{"compound": "Th2NBiO", "space_group": "I-4m2", "method": "PBEsol", "bulk modulus [GPa]": 101}
{"compound": "Co2Ni5Pd", "space_group": "Pm", "method": "EAM (force field)", "bulk modulus [GPa]": 173}
{"compound": "B5P2AsBiSb", "space_group": "P1", "method": "HSE06", "bulk modulus [GPa]": 135}
{"compound": "BeCdHgS3", "space_group": "P3m1", "method": "MACE-MPA-0 (machine-learned potential)", "bulk modulus [GPa]": 58}
{"compound": "In2GaAl2As5", "space_group": "C2", "method": "SevenNet-0 (machine-learned potential)", "bulk modulus [GPa]": 53}
{"compound": "BaSrGeS4", "space_group": "P21/m", "method": "PBEsol", "bulk modulus [GPa]": 36}
{"compound": "ZrPtCuAl", "space_group": "F-43m", "method": "PBEsol", "bulk modulus [GPa]": 169}
{"compound": "ZnCd4SeS4", "space_group": "P1", "method": "Stillinger-Weber (force field)", "bulk modulus [GPa]": 64}
{"compound": "HgInPSe", "space_group": "R3m", "method": "PBEsol", "bulk modulus [GPa]": 59}
{"compound": "PtAu", "space_group": "Pmmn", "method": "r2SCAN", "bulk modulus [GPa]": 203}
{"compound": "ZrAlNb2C3", "space_group": "Cm", "method": "PBEsol", "bulk modulus [GPa]": 195}
{"compound": "NiCuAl", "space_group": "Cmcm", "method": "SevenNet-l3i5 (machine-learned potential)", "remark": "doubtful: it relaxed to a cell whose proportions differ from the given one's by over 8%", "bulk modulus [GPa]": 150}
{"compound": "Bi4TeSe5", "space_group": "Cm", "method": "rVV10", "bulk modulus [GPa]": 35}
{"compound": "Al4SnSiTe2", "space_group": "I-4", "method": "r2SCAN", "bulk modulus [GPa]": 52}
{"compound": "SiGeC2", "space_group": "Pmn21", "method": "PET-OMat-S (machine-learned potential)", "bulk modulus [GPa]": 174}
{"compound": "MoZnInF6", "space_group": "P312", "method": "MACE-MPA-0 (machine-learned potential)", "bulk modulus [GPa]": 32}
{"compound": "Nb2CoIrPb2", "space_group": "P-4m2", "method": "PBEsol", "bulk modulus [GPa]": 165}
{"compound": "Mg5IrPd4", "space_group": "P4/mmm", "method": "PET-OMAD-S (machine-learned potential)", "bulk modulus [GPa]": 107}
{"compound": "CaPb2SnS4", "space_group": "P2/m", "method": "PBEsol", "bulk modulus [GPa]": 60}
{"compound": "EuAuZn2Ge", "space_group": "Fmm2", "method": "PBEsol", "bulk modulus [GPa]": 83}
{"compound": "Y2Ag2TeS3", "space_group": "Cm", "method": "PBEsol", "bulk modulus [GPa]": 66}
{"compound": "BaSr3Ni2O8", "space_group": "Amm2", "method": "PET-OMat-S (machine-learned potential)", "bulk modulus [GPa]": 93}
{"compound": "In4GaP4As", "space_group": "Imm2", "method": "MACE-MPA-0 (machine-learned potential)", "bulk modulus [GPa]": 66}
{"compound": "Ta3WRu2", "space_group": "P4/mmm", "method": "PBEsol", "bulk modulus [GPa]": 269}
{"compound": "Co2Pd2PtMn4", "space_group": "C2/m", "method": "MACE-MPA-0 (machine-learned potential)", "bulk modulus [GPa]": 125}
{"compound": "PdFe5Pt", "space_group": "Cm", "method": "SevenNet-0 (machine-learned potential)", "bulk modulus [GPa]": 160}
{"compound": "RbAlS2", "space_group": "C2/c", "method": "PBEsol", "bulk modulus [GPa]": 17}
{"compound": "La2Au6Al", "space_group": "P-3m1", "method": "SevenNet-l3i5 (machine-learned potential)", "bulk modulus [GPa]": 92}
{"compound": "ZnIn4P4S", "space_group": "R3m", "method": "PET-OMAD-S (machine-learned potential)", "bulk modulus [GPa]": 64}
{"compound": "CsCaMnCl6", "space_group": "C2", "method": "PBEsol", "bulk modulus [GPa]": 14}
{"compound": "Y3Zn2Ga", "space_group": "C2/m", "method": "SevenNet-l3i5 (machine-learned potential)", "bulk modulus [GPa]": 63}
{"compound": "IrPtGe4", "space_group": "I4_1/amd", "method": "PBEsol", "bulk modulus [GPa]": 147}